| compound | case | functional | remark | nearest-neighbor C-Mg distance (charge state -3) [Å] | off-centre displacement of the C atom at charge -3 [Å] |
|---|---|---|---|---|---|
| rutile MgF2 | C atom occupying a F lattice site | DD-RSH-CAM | this charge state isn't settled | 2.08 | 1.23 |